Formula  Space group  System  experiment  Method  Remark  Surface energy [J/m²]
ordered LaP0.2Sb0.8  I4/mmm  (110) surface, 12.7 Å thick  -  HSE  doubtful: it includes the strain energy of another functional's geometry  0.5
Ga6P2As3Sb  Cm  (010) surface, 6.0 Å thick  -  MACE-MPA-0 (machine-learned potential)  -  0.5
NbNiAl2  P4/mmm  (110) surface, 10.1 Å film  -  r²SCAN+rVV10  -  2.1
Al3B2As5  I-4m2  (100) surface, 5.6 Å film  -  r²SCAN  -  0.9
TaTi2Si3  P2/m  (100) surface, 5.6 Å film  -  GGA-PBEsol  -  1.9
CdO  P63/mmc  (10-11) surface, 8.2 Å film  CdO (Fm-3m): mean surface energy 0.5 J/m² (rough surface enthalpy from heat of dissolution of powder, heat of solution calorimetry)  r²SCAN+D4+SOC  doubtful: it includes the strain energy of another functional's geometry  1.2
CsRbPdS2  Imm2  (010) surface, 11.0 Å thick  -  PET-MAD-S 1.6 (machine-learned potential)  -  0.5
TaIr2Ga  I4/mmm  (100) surface, 8.0 Å thick  -  PET-MAD-S 1.6 (machine-learned potential)  -  2.7
La6ZnIn5  Cmmm  (100) surface, 8.2 Å thick  -  SOGGA  doubtful: it includes the strain energy of another functional's geometry  1.0
BaCaSn  Pnma  (001) surface, 19.1 Å thick  -  HSE03  doubtful: it includes the strain energy of another functional's geometry  0.6
Na3CoO2  P42/mnm  (100) surface, 4.6 Å thick  -  GGA-PBEsol  -  0.5
Y2Pt2In  P4/mbm  (100) surface, 7.7 Å film  -  r²SCAN+SOC  -  1.5
InAl3As2Sb2  R3m  (11-20) surface, 10.6 Å thick  -  GGA-PBEsol  -  0.6
Li2ZrO3  Cmmm  (010) surface, 9.5 Å thick  -  r²SCAN  -  0.7
Ni2Cu  C2/c  (001) surface, 10.1 Å film  -  EAM (force field)  -  1.6
Sr2CuFeO3S  P4/nmm  (100) surface, 7.7 Å thick  -  GGA-PBEsol  -  0.8